Ag$_{3}$(NO$_{3}$)Se (P2$_{1}$3) was studied in r2SCAN+rVV10, where its net spin moment equals 0.0 μB per atom.
Within r2SCAN, the thorium iron cobalt silicide ThFeCo$_{4}$Si$_{3}$ (P4/mmm) is found to have a net spin moment of 0.0 μB per atom.
Within r2SCAN, intermetallic TiVIr$_{2}$ (Cmcm) is found to have a net spin moment of 0.0 μB per atom.
Within r2SCANh, Zr$_{8}$O$_{8}$TeSe$_{7}$ (R3) is found to have a net spin moment of 0.0 μB per atom.
Within r2SCAN, the gadolinium copper oxide Gd$_{3}$CuO$_{6}$ (P$\bar{1}$) is found to have a net spin moment of 0.0 μB per atom.
Within r2SCAN+rVV10, K$_{2}$TeBr$_{2}$Cl$_{4}$ (I4/m) is found to have a net spin moment of 0.0 μB per atom.
Within r2SCAN+rVV10, the terbium bismuth selenide TbBiSe$_{3}$ (Pnma) (remark: 4f moments left out) is found to have a net spin moment of 0.0 μB per atom.
Within r2SCAN+rVV10, ErSF (P4/nmm) (remark: 4f moments left out) is found to have a net spin moment of 0.0 μB per atom.
HfSeS (P3m1) was studied in optB86b-vdW, where its net spin moment equals 0.0 μB per atom.
Within r2SCAN, the indium hafnium oxide In$_{2}$HfO$_{5}$ (Pnma) is found to have a net spin moment of 0.0 μB per atom.
mercury chromite (Fd$\bar{3}$m) was studied in r2SCAN (remark: the magnetic order is undecided), where its net spin moment equals 0.9 μB per atom.
the praseodymium yttrium tantalum nitride PrY$_{7}$Ta$_{24}$N$_{48}$ (Cm) was studied in r2SCANh (remark: 4f moments left out), where its net spin moment equals 0.0 μB per atom.
Within r2SCAN, Cu3VSe4 (I-42m) is found to have a net spin moment of 0.0 μB per atom.
intermetallic Ti$_{2}$NbCo$_{3}$ (Imma) was studied in r2SCAN, where its net spin moment equals 0.6 μB per atom.
the lithium strontium nitride LiSrN (P4$_{2}$/mmc) was studied in r2SCAN, where its net spin moment equals 0.0 μB per atom.
Within HSE06, FeGeAsO$_{6}$ (P$\bar{3}$1c) is found to have a net spin moment of 0.0 μB per atom.
Within LDA, MnP-type platinum silicide is found to have a net spin moment of 0.0 μB per atom.
Y$_{3}$SbO$_{7}$ (Cmcm) was studied in r2SCAN, where its net spin moment equals 0.0 μB per atom.
colquiriite-type LiCaGaF$_{6}$ was studied in r2SCAN+rVV10, where its net spin moment equals 0.0 μB per atom.
the tantalum telluride Ta$_{2}$Te$_{3}$ (C2/m) was studied in r2SCAN+rVV10, where its net spin moment equals 0.0 μB per atom.
Within HSE06, LaAsTe (Pnma) is found to have a net spin moment of 0.0 μB per atom.
Within r2SCAN+rVV10, the copper magnesium indium sulfide Cu$_{2}$MgIn$_{2}$S$_{5}$ (Cm) is found to have a net spin moment of 0.0 μB per atom.
intermetallic HfZr$_{7}$ (P$\bar{6}$m2) was studied in r2SCAN, where its net spin moment equals 0.0 μB per atom.
Within r2SCANh, the sodium tin selenide Na$_{2}$Sn$_{2}$Se$_{3}$ (I2$_{1}$3) is found to have a net spin moment of 0.0 μB per atom.
Within r2SCAN+rVV10, the barium bismuth oxide Ba$_{7}$Bi$_{3}$O$_{2}$ (I4/mmm) is found to have a net spin moment of 0.0 μB per atom.
hafnium tritelluride (P2$_{1}$/m) was studied in vdW-DF3-opt2, where its net spin moment equals 0.0 μB per atom.
Within r2SCAN, intermetallic TiCo$_{4}$Ga$_{3}$ (Im$\bar{3}$m) is found to have a net spin moment of 0.0 μB per atom.
the silver chromium sulfide AgCr$_{5}$S$_{8}$ (P2$_{1}$/m) was studied in r2SCAN (remark: the magnetic order is undecided), where its net spin moment equals 0.0 μB per atom.
LiCoAsO4 (Pnma) was studied in r2SCAN+U, where its net spin moment equals 0.0 μB per atom.
Within r2SCAN, the yttrium gallium antimonide Y$_{5}$Ga$_{2}$Sb$_{2}$ (Cmce) is found to have a net spin moment of 0.1 μB per atom.
Within r2SCAN0, Mg$_{15}$CrSi$_{8}$O$_{32}$ (C2/m) (remark: the magnetic order is undecided) is found to have a net spin moment of 0.1 μB per atom.
Within r2SCAN0, the lanthanum titanium oxide La$_{4}$Ti$_{3}$O$_{12}$ (R$\bar{3}$) is found to have a net spin moment of 0.0 μB per atom.